r2SCAN+rVV10 predicts that RbTh2Se6 in Immm has an E_f of -1.70 eV per atom.
DFT (r2SCAN) predicts that Mg5RhAu in P4/mmm has an E_f of -0.36 eV per atom.
r2SCAN+rVV10 predicts that HfS3 in Cmcm has an E_f of -1.39 eV per atom.
DFT (r2SCAN) predicts that Sc5TiCu4 in P4/mmm has an E_f of -0.19 eV per atom.
DFT (r2SCAN) predicts that Ba6Au3F in Cmc21 has an E_f of -1.10 eV per atom.
DFT (r2SCAN) predicts that Co4GaGe3Y2 in P-4m2 has an E_f of -0.47 eV per atom.
DFT (r2SCAN) gives In2PdY in I4mm an E_f of -0.77 eV per atom.
DFT (r2SCAN) gives Ni12Zr in I4/mmm an E_f of -0.08 eV per atom.
r2SCAN+rVV10 gives GeNbTe4 in Cmc2_1 an E_f of -0.28 eV per atom.
r2SCAN+U predicts that IrNiO6Pt in P-31c has an E_f of -0.82 eV per atom.
DFT (r2SCAN) predicts that CaMoO6RaSr in F-43m has an E_f of -2.87 eV per atom.
r2SCAN+U gives Na2O4PuY in P2/m an E_f of -2.94 eV per atom.
r2SCAN+rVV10 predicts that brucite H2MgO2 in P-3m1 has an E_f of -1.91 eV per atom. Experiment gives it a formation enthalpy of -924.7 kJ/mol (trigonal, 298 K).
r2SCAN+rVV10 gives C24H24I6N12O2 in P-1 an E_f of -0.08 eV per atom.
r2SCAN+rVV10 gives K2BaCdBi2 in Pmc21 an E_f of -0.71 eV per atom.
DFT (r2SCAN) predicts that Au4Ba8Sr in C2/m has an E_f of -0.51 eV per atom.
DFT (r2SCAN) predicts that Cu4Er3Ge4 in Immm has an E_f of -0.69 eV per atom.
r2SCAN+rVV10 predicts that As2OSr4 in P2_1/m has an E_f of -1.76 eV per atom.
r2SCAN+rVV10 predicts that Cl4O2OsRb2 in I4/mmm has an E_f of -1.54 eV per atom.
r2SCAN+rVV10 gives AgAsCsSe3 in C2/m an E_f of -0.50 eV per atom.
r2SCAN+rVV10 gives DyKSe4Si in P2_1 an E_f of -1.43 eV per atom.
DFT (r2SCAN) predicts that Pu5Os3 in I4/mcm has an E_f of -0.14 eV per atom.
DFT (r2SCAN) predicts that CuMoPt6 in P4/mmm has an E_f of -0.26 eV per atom.
DFT (r2SCAN) predicts that CeWO5 in C2/c has an E_f of -2.85 eV per atom.